Computed values

## interstitial Ta in amorphous W₃₆Si₁₄N₅₀, largest-void insertion with ionic relaxation, mean of the per-site values
r2SCAN results
remark: not checked against measurements; a learned potential made the glass; the glass settled further at some sites
solution energy (against bulk Ta): -1.48 eV